DFT-PBEsol run on Mg3ZnHg2S4Se2 in P1 finished: mean electron effective mass = 0.17 m_e
DFT-r2SCAN run on K2MgCl2I2 in I4/mmm finished: onset of strong absorption (10 per μm) = 5.656 eV, reflectance at 589 nm = 8.530 %, refractive index at 589 nm = 1.825, extinction coefficient at 589 nm = 0.000, refractive index at 193 nm = 2.704, extinction coefficient at 193 nm = 0.503
rev-vdW-DF2 run on VWSe3Te in C2/m finished: density = 7.566 g/cm³, mean distance to the nearest neighbour = 2.528 Å, lattice constant a = 13.93 Å, lattice constant b = 6.712 Å, lattice constant c = 5.845 Å, β of the conventional cell = 105.7 °
DFT-PBEsol run on Pt2Ni3Pb4 in P3m1, at 9 GPa finished: volume = 18 Å³/atom
WC run on MoPt in Pmma, +1% uniaxial strain along [100], other dimensions held finished: calculated band gap = 0.0 eV
DFT-r2SCAN run on Hf3Zr2TiCu6 in Cmm2 finished: formation energy = -0.1 eV/atom
B3LYP run on PSnF7 in P-1 finished: calculated band gap = 6.7 eV
HISS+SOC run on YPdAl5 in P4/mmm, +0.5% uniaxial strain along [100] finished: volume = 18 Å³/atom
r2SCAN+D4 run on BaBiF6 in C2/m finished: density of states within about 0.2 eV of the Fermi level = 0.448 states/eV per atom
DFT-PBEsol run on Ni4AgGa in Cmmm finished: elastic Debye temperature = 374.4 K
rev-vdW-DF2 run on CTe2 in P42/mnm, at 3 GPa finished: volume = 29 Å³/atom
SG4 run on CsVN2 in Fd-3m finished: Poisson's ratio (Hill average) = 0.322, longitudinal speed of sound in a polycrystal = 5.896 km/s, transverse speed of sound in a polycrystal = 3.021 km/s, elastic Debye temperature = 386.0 K